Simulation summary

Task: estimate the rVV10 result for the (100) face of PdPtGe [No. 119] (7.9 Å thick).
Answer: electron work function 5.06 eV

Q: What does HSE06 give for the (010) face of Pt4Pd3 [No. 71] (7.8 Å thick)?
A: The electron work function is 5.49 eV.

Task: estimate the LDA+U result for the (100) face of TmFe2Si2 [No. 139] (3.9 Å thick).
Answer: electron work function 4.32 eV

Task: estimate the r2SCAN+D4 result for the (11-20) face of Sb4Te3 [No. 166] (10.8 Å thick).
Answer: electron work function 4.68 eV